Computed values

[r2SCAN] ordered Cs0.5Rb0.5ZnP (11-20) surface in P-3m1, trigonal, 10.2 Å thick layer: valence band maximum below the vacuum level = 3.44 eV
[r2SCAN] Sc2S2Se in Immm, (100) surface, 11.1 Å film: valence band maximum below the vacuum level = 5.38 eV
[r2SCAN] ordered Cd0.5Zn0.5S0.75Te0.25 (11-20) surface in R3m, rhombohedral, 4.0 Å thick layer: valence band maximum below the vacuum level = 6.14 eV
[r²SCAN+D3(BJ)-ATM] delafossite ScCuO2 (11-20) surface in R-3m, rhombohedral, 8.0 Å thick layer: valence band maximum below the vacuum level = 4.14 eV
[PBEsol] Pb3S2I2, (110) film, about 12 Å thick (on the ordered crystal's own axes), with Sr for the outermost Pb: valence band maximum below the vacuum level = 5.66 eV
[PBEsol] InGa3Al2N6 (10-10) surface in P31m, trigonal, 9.6 Å thick layer: valence band maximum below the vacuum level = 6.02 eV
[optB86b-vdW] GeO2 (001) surface in Pnma, orthorhombic, 12.2 Å thick layer: valence band maximum below the vacuum level = 7.32 eV
[HSE06] LaInO3 (010) surface in P2_1/m, monoclinic, 4.1 Å thick layer: valence band maximum below the vacuum level = 6.27 eV
[LDA] ZnAlPS (11-20) surface in R3m, rhombohedral, 13.4 Å thick layer: valence band maximum below the vacuum level = 5.98 eV
[sX-LDA] ordered InP0.8Sb0.2 (100) surface in Imm2, orthorhombic, 8.5 Å thick layer: valence band maximum below the vacuum level = 5.49 eV
[mBEEF] BeZn4S5 in I-4m2, (100) surface, 7.4 Å film: valence band maximum below the vacuum level = 6.55 eV
[r2SCAN] Ti2RuNiSb2 (110) surface in I-42d, tetragonal, 4.2 Å thick layer: valence band maximum below the vacuum level = 4.20 eV